Calculated properties

Crystal & Symmetry & Case & Functional & VBM depth below vacuum [eV] \\
\hline
(010)-oriented CdMg$_2$Se$_3$ surface & Cc & 19.0 Å film & N12-SX & 6.60 \\